Simulation summary

antipolar orthorhombic (Pbca) Hf0.5Zr0.5O2 doped with 6.25 cat.% Mg, charge-compensated by oxygen vacancies on 3.12% of the O sites, polar-phase (001) in-plane lattice, ε∥ = -2%, this phase in its lowest-energy epitaxial orientation, single quasirandom Hf15Zr15Mg2O62 supercell | DFT (r2SCAN) (remark: not checked against measurements) | film energy relative to the polar orthorhombic phase (Pca2_1) film: -40.7 meV per formula unit
polar orthorhombic Hf0.5Zr0.5O2 (No. 29) with 3.12% of the anions replaced by N and 1.56% of the O sites vacant to balance charge, polar-phase (111) in-plane lattice, ε∥ = 0%, this phase in its lowest-energy epitaxial orientation, single quasirandom Hf16Zr16O61N2 supercell | r2SCAN+rVV10 (remark: not checked against measurements) | film energy relative to the polar orthorhombic phase (Pca2_1) film: 0.0 meV per formula unit
gallium-doped tetragonal ZrO2 (space group P42/nmc) with Ga on 6.25% of its cation sites and compensating vacancies on 1.56% of its O sites, polar-phase (111) in-plane lattice, ε∥ = +2%, this phase in its lowest-energy epitaxial orientation, single quasirandom Zr30Ga2O63 supercell | DFT-PBEsol (remark: the same calculation in r2SCAN+rVV10 missed its lab check; the tetragonal cell is distorted, and is tetragonal only on average) | film energy relative to the polar orthorhombic phase (Pca2_1) film: -1.2 meV per formula unit
polar orthorhombic (Pca21) ZrO2 with Zn on 3.12% of the cation sites and compensating vacancies on 1.56% of the O sites, clamped to the polar phase's (111) plane at +2% biaxial strain, in its own lowest orientation, one quasi-random Zr31ZnO63 cell | HSE06 on r2SCAN+rVV10 geometries (remark: not checked against measurements) | film energy relative to the polar orthorhombic phase (Pca2_1) film: 0.0 meV per formula unit
neodymium-doped tetragonal HfO2 (space group P42/nmc) with Nd on 6.25% of its cation sites and compensating vacancies on 1.56% of its O sites, polar-phase (001) in-plane lattice, ε∥ = -2%, this phase in its lowest-energy epitaxial orientation, single quasirandom Hf30Nd2O63 supercell | DFT (LDA) (remark: the same calculation in r2SCAN+rVV10 missed its lab check; the tetragonal cell is distorted, and is tetragonal only on average) | film energy relative to the polar orthorhombic phase (Pca2_1) film: 19.4 meV per formula unit
polar o-ZrO2 with 6.25% of the cations replaced by Mg and 3.12% of the O sites left vacant as compensation, polar-phase (001) in-plane lattice, ε∥ = +2%, this phase in its lowest-energy epitaxial orientation, single quasirandom Zr30Mg2O62 supercell | DFT (r2SCAN) (remark: not checked against measurements) | film energy relative to the polar orthorhombic phase (Pca2_1) film: -15.3 meV per formula unit
barium-doped tetragonal HfO2 (space group P42/nmc) with Ba on 6.25% of its cation sites and compensating vacancies on 3.12% of its O sites, polar-phase (111) in-plane lattice, ε∥ = +2%, this phase in its lowest-energy epitaxial orientation, single quasirandom Hf30Ba2O62 supercell | HSE06 on r2SCAN+rVV10 geometries (remark: the same calculation in r2SCAN+rVV10 missed its lab check; the tetragonal cell is distorted, and is tetragonal only on average) | film energy relative to the polar orthorhombic phase (Pca2_1) film: 3.1 meV per formula unit
polar o-HfO2 with 12.5% of the cations replaced by Al and 3.12% of the O sites left vacant as compensation, polar-phase (001) in-plane lattice, ε∥ = +2%, this phase in its lowest-energy epitaxial orientation, single quasirandom Hf28Al4O62 supercell | DFT-PBEsol (remark: not checked against measurements; a more distorted form of the stress-free polar phase is lower; the best-oriented polar phase is strongly distorted) | film energy relative to the polar orthorhombic phase (Pca2_1) film: -17.5 meV per formula unit
Sn-substituted Hf0.5Zr0.5O2 with the tetragonal P42/nmc structure and an Sn cation fraction of 6.25%, polar-phase (001) in-plane lattice, ε∥ = 0%, this phase in its lowest-energy epitaxial orientation, single quasirandom Hf15Zr15Sn2O64 supercell | DFT (LDA) (remark: the same calculation in r2SCAN+rVV10 missed its lab check) | film energy relative to the polar orthorhombic phase (Pca2_1) film: 44.3 meV per formula unit
antipolar orthorhombic (Pbca) HfO2 doped with 6.25 cat.% Sc, charge-compensated by oxygen vacancies on 1.56% of the O sites, polar-phase (001) in-plane lattice, ε∥ = +3%, this phase in its lowest-energy epitaxial orientation, single quasirandom Hf30Sc2O63 supercell | DFT-PBEsol (remark: not checked against measurements) | film energy relative to the polar orthorhombic phase (Pca2_1) film: -28.5 meV per formula unit
polar o-HfO2 with 6.25% of the cations replaced by In and 1.56% of the O sites left vacant as compensation, polar-phase (111) in-plane lattice, ε∥ = -2%, this phase in its lowest-energy epitaxial orientation, single quasirandom Hf30In2O63 supercell | DFT-PBEsol (remark: not checked against measurements) | film energy relative to the polar orthorhombic phase (Pca2_1) film: -0.1 meV per formula unit
polar o-HfO2 with 6.25% of the cations replaced by La and 1.56% of the O sites left vacant as compensation, polar-phase (111) in-plane lattice, ε∥ = +1%, this phase in its lowest-energy epitaxial orientation, single quasirandom Hf30La2O63 supercell | DFT-PBEsol (remark: not checked against measurements) | film energy relative to the polar orthorhombic phase (Pca2_1) film: 0.0 meV per formula unit